the N_Mo defect 2.1 Å below the Mo(110) surface (N moves off-site on relaxation) was studied in r²SCAN+rVV10 on rescaled rev-vdW-DF2 geometries (remark: the same calculation in rev-vdW-DF2 missed its lab check on pure metals), where its substitutional incorporation energy (N source: gaseous NH3 minus 3/2 H2, Mo sink: crystalline Mo) equals 2.35 eV and its E_segr from a like site at 4.4 Å depth to this site (negative if exothermic) equals -0.25 eV.
Within RPBE on rescaled rev-vdW-DF2 geometries, N substituting for one Pt atom at a depth of 4.0 Å in Si-terminated PtSi(011) (lattice parameters b < a < c, N moves off the lattice site on relaxation) (remark: the same calculation in rev-vdW-DF2 missed its lab check on pure metals) is found to have a substitutional incorporation energy (N source: gaseous NH3 minus 3/2 H2, Pt sink: crystalline Pt) of 2.53 eV.
the hexagonal MoSi2(10-11) surface (Si-terminated) containing one P-on-Mo point defect at a depth of 4.6 Å was studied in RPBE on rescaled rev-vdW-DF2 geometries (remark: the same calculation in rev-vdW-DF2 missed its lab check on pure metals), where its substitutional incorporation energy (P source: gaseous PH3 minus 3/2 H2, Mo sink: crystalline Mo) equals 4.35 eV.
Within BEEF-vdW on rescaled rev-vdW-DF2 geometries, C in place of one N atom 2.4 Å below the N-terminated ε-TaN(10-11) surface (remark: the same calculation in rev-vdW-DF2 missed its lab check on pure metals) is found to have a substitution energy (C taken from gaseous CH4 minus 2 H2, N returned to gaseous NH3 minus 3/2 H2) of 1.59 eV.
one oxygen atom incorporated on the silicon sublattice of CoSi2 at 3.8 Å below the Co/Si-terminated (110) face (O moves off-site on relaxation) was studied in rev-vdW-DF2 (remark: this method missed its lab check on pure metals), where its substitution energy ΔE_sub (O reservoir: H2O gas minus H2, Si reservoir: solid Si) equals 2.76 eV.
the Mo_Cu defect 4.1 Å below the Cu(111) surface was studied in r²SCAN+rVV10 on rescaled rev-vdW-DF2 geometries (remark: the same calculation in rev-vdW-DF2 missed its lab check on pure metals), where its substitution energy E_sub (Mo on the Cu site, elemental solid reference states) equals 2.01 eV.
substitutional N at a top-layer Si site of the Si-terminated NbSi2(10-12) surface (N moves off-site on relaxation) was studied in rev-vdW-DF2 (remark: this method missed its lab check on pure metals), where its substitutional incorporation energy (N source: gaseous NH3 minus 3/2 H2, Si sink: crystalline Si) equals 1.12 eV and its E_segr from a like site at 4.1 Å depth to this site (negative if exothermic) equals -1.88 eV.
one tungsten atom replacing a host atom in the outermost atomic plane of the stepped (10-15) face of ruthenium was studied in r²SCAN+rVV10 on rescaled rev-vdW-DF2 geometries (remark: the same calculation in rev-vdW-DF2 missed its lab check on pure metals), where its substitution energy E_sub (W on the Ru site, elemental solid reference states) equals 0.06 eV and its E_segr from a like site at 3.9 Å depth to this site (negative if exothermic) equals 0.37 eV.
Within RPBE on rescaled rev-vdW-DF2 geometries, As substituting for one Ni atom at a depth of 4.3 Å in Al-terminated NiAl(100) (remark: the same calculation in rev-vdW-DF2 missed its lab check on pure metals; the clean slab may be magnetic) is found to have an As_Ni defect formation energy with chemical potentials from gas-phase AsH3 minus 3/2 H2 for As and the ferromagnetic elemental solid for Ni of 2.30 eV.
As in place of one Si atom in the top plane of the Si/Ti-terminated C54-TiSi2(131) surface (lattice parameters a < b < c) was studied in r²SCAN+rVV10 on rescaled rev-vdW-DF2 geometries (remark: the same calculation in rev-vdW-DF2 missed its lab check on pure metals), where its substitutional incorporation energy (As source: gaseous AsH3 minus 3/2 H2, Si sink: crystalline Si) equals -1.52 eV and its E_segr from a like site at 4.6 Å depth to this site (negative if exothermic) equals -0.79 eV.
Within BEEF-vdW on rescaled rev-vdW-DF2 geometries, the Ni_Al defect 4.3 Å beneath the Al/Rh-terminated (110) surface of RhAl (remark: the same calculation in rev-vdW-DF2 missed its lab check on pure metals) is found to have a formation energy of substitutional Ni with respect to elemental solid Al and ferromagnetic bulk Ni of 2.08 eV.
Within RPBE on rescaled rev-vdW-DF2 geometries, Co in place of one Ir atom 4.6 Å below the stepped Ir(211) surface (remark: the same calculation in rev-vdW-DF2 missed its lab check on pure metals) is found to have a formation energy of substitutional Co with respect to elemental solid Ir and ferromagnetic bulk Co of 0.11 eV.
one titanium atom incorporated on the silicon sublattice of NiSi at 5.0 Å below the Ni/Si-terminated (010) face (lattice parameters b < a < c) was studied in BEEF-vdW on rescaled rev-vdW-DF2 geometries (remark: the same calculation in rev-vdW-DF2 missed its lab check on pure metals), where its substitution energy E_sub (Ti on the Si site, elemental solid reference states) equals 0.73 eV.
Within RPBE on rescaled rev-vdW-DF2 geometries, the Ir_W defect 2.2 Å below the W(110) surface (remark: the same calculation in rev-vdW-DF2 missed its lab check on pure metals) is found to have a substitution energy E_sub (Ir on the W site, elemental solid reference states) of 0.72 eV and an E_segr from a like site at 4.4 Å depth to this site (negative if exothermic) of 0.03 eV.
Within BEEF-vdW on rescaled rev-vdW-DF2 geometries, Ti in place of one Al atom in the top plane of the Al/Co-terminated CoAl(110) surface (remark: the same calculation in rev-vdW-DF2 missed its lab check on pure metals) is found to have a substitution energy E_sub (Ti on the Al site, elemental solid reference states) of 0.09 eV and an E_segr from a like site at 4.1 Å depth to this site (negative if exothermic) of 0.06 eV.
Within rev-vdW-DF2, the Pt_Rh defect 4.0 Å below the Rh(110) surface (remark: this method missed its lab check on pure metals) is found to have a substitution energy E_sub (Pt on the Rh site, elemental solid reference states) of -0.03 eV and an E_segr from a like site at 5.2 Å depth to this site (negative if exothermic) of 0.00 eV.
Within r²SCAN+rVV10 on rescaled rev-vdW-DF2 geometries, the Al/Sc-terminated (111) face of Al3Sc with one silver atom substituted at a top-layer aluminum site (remark: the same calculation in rev-vdW-DF2 missed its lab check on pure metals) is found to have a substitution energy E_sub (Ag on the Al site, elemental solid reference states) of 0.54 eV and an E_segr from a like site at 4.9 Å depth to this site (negative if exothermic) of 0.15 eV.
the Sn_Pt defect 2.3 Å below the Pt(111) surface was studied in rev-vdW-DF2 (remark: this method missed its lab check on pure metals), where its E_f(Sn_Pt) with μ_Sn from solid α-Sn and μ_Pt from solid Pt equals -1.55 eV and its E_segr from a like site at 4.6 Å depth to this site (negative if exothermic) equals -0.28 eV.
Ru in place of one Si atom 0.5 Å below the Si-terminated tetragonal WSi2(112) surface was studied in rev-vdW-DF2 (remark: this method missed its lab check on pure metals), where its substitution energy E_sub (Ru on the Si site, elemental solid reference states) equals 0.58 eV and its E_segr from a like site at 4.4 Å depth to this site (negative if exothermic) equals -1.82 eV.
Within rev-vdW-DF2, gallium incorporated at one Si lattice site 1.5 Å beneath the IrSi(011) surface (Si-terminated) (lattice parameters b < a < c) (remark: this method missed its lab check on pure metals) is found to have a substitutional incorporation energy (Ga source: gaseous GaH3 minus 3/2 H2, Si sink: crystalline Si) of -0.59 eV and an E_segr from a like site at 4.5 Å depth to this site (negative if exothermic) of 0.02 eV.
Within BEEF-vdW on rescaled rev-vdW-DF2 geometries, one carbon atom incorporated on the titanium sublattice of Ti5Si3 at 0.2 Å below the Si/Ti-terminated (0001) face (C moves off-site on relaxation) (remark: the same calculation in rev-vdW-DF2 missed its lab check on pure metals) is found to have a substitution energy of C for Ti (C referenced to gas-phase CH4 minus 2 H2, Ti to solid Ti) of 1.70 eV and an E_segr from a like site at 5.1 Å depth to this site (negative if exothermic) of -1.87 eV.
Within rev-vdW-DF2, one tin atom incorporated on the silicon sublattice of CoSi at 4.4 Å below the Co/Si-terminated (100) face (remark: this method missed its lab check on pure metals; the clean slab may be magnetic) is found to have an E_f(Sn_Si) with μ_Sn from solid α-Sn and μ_Si from solid Si of 2.42 eV.
Hf in place of one Ti atom 2.2 Å below the Ti(0001) surface was studied in RPBE on rescaled rev-vdW-DF2 geometries (remark: the same calculation in rev-vdW-DF2 missed its lab check on pure metals; magnetic, but relaxed without spin), where its substitution energy E_sub (Hf on the Ti site, elemental solid reference states) equals 0.19 eV.
Within BEEF-vdW on rescaled rev-vdW-DF2 geometries, one germanium atom incorporated on the iridium sublattice of IrAl at 4.4 Å below the Al/Ir-terminated (110) face (remark: the same calculation in rev-vdW-DF2 missed its lab check on pure metals) is found to have a substitution energy E_sub (Ge on the Ir site, elemental solid reference states) of 3.36 eV.
bromine incorporated at one Al lattice site 2.8 Å beneath the RuAl(100) surface (Al-terminated) was studied in BEEF-vdW on rescaled rev-vdW-DF2 geometries (remark: the same calculation in rev-vdW-DF2 missed its lab check on pure metals), where its Br_Al defect formation energy with chemical potentials fixed by gas-phase HBr minus ½ H2 for Br and the elemental solid for Al equals 4.79 eV and its E_segr from a like site at 5.8 Å depth to this site (negative if exothermic) equals 0.03 eV.
Within rev-vdW-DF2, As in place of one Ni atom 4.4 Å below the Ni-terminated δ-Ni2Si(100) surface (axes b < a < c) (remark: this method missed its lab check on pure metals; the clean slab may be magnetic) is found to have an As_Ni defect formation energy with chemical potentials from gas-phase AsH3 minus 3/2 H2 for As and the ferromagnetic elemental solid for Ni of 1.89 eV.
Within RPBE on rescaled rev-vdW-DF2 geometries, C substituting for one Ta atom at a depth of 1.2 Å in Si-terminated TaSi2(10-12) (C moves off-site on relaxation) (remark: the same calculation in rev-vdW-DF2 missed its lab check on pure metals; metastable, as the impurity lies lower away from the site) is found to have a substitution energy of C for Ta (C referenced to gas-phase CH4 minus 2 H2, Ta to solid Ta) of 4.92 eV.
Si in place of one Ru atom 0.2 Å below the Ru/Si-terminated CsCl-type RuSi(110) surface was studied in RPBE on rescaled rev-vdW-DF2 geometries (remark: the same calculation in rev-vdW-DF2 missed its lab check on pure metals), where its substitution energy E_sub (Si on the Ru site, elemental solid reference states) equals 1.74 eV and its E_segr from a like site at 4.2 Å depth to this site (negative if exothermic) equals -1.60 eV.
Ru on Ti's site in amorphous Ti47N33O20 (mean over sites) was studied in RPBE on r²SCAN geometries (remark: not checked against measurements; a learned potential made the glass), where its E_f of the substitutional defect relative to bulk Ru and bulk Ti equals 2.92 eV.
Within RPBE on rescaled rev-vdW-DF2 geometries, the P_Al defect 2.4 Å below the Al(111) surface (remark: the same calculation in rev-vdW-DF2 missed its lab check on pure metals) is found to have a substitutional incorporation energy (P source: gaseous PH3 minus 3/2 H2, Al sink: crystalline Al) of 0.62 eV and an E_segr from a like site at 4.7 Å depth to this site (negative if exothermic) of -0.01 eV.
an Mg atom occupying an W site in amorphous WN (avg. over sites) was studied in PBEsol on r²SCAN geometries (remark: not checked against measurements; a learned potential made the glass), where its E_f of the substitutional defect relative to bulk Mg and bulk W equals -0.55 eV.
W substituting for one Mo atom at a depth of 2.4 Å in Si-terminated Mo3Si(110) was studied in BEEF-vdW on rescaled rev-vdW-DF2 geometries (remark: the same calculation in rev-vdW-DF2 missed its lab check on pure metals), where its substitution energy E_sub (W on the Mo site, elemental solid reference states) equals 0.31 eV and its E_segr from a like site at 4.1 Å depth to this site (negative if exothermic) equals -0.05 eV.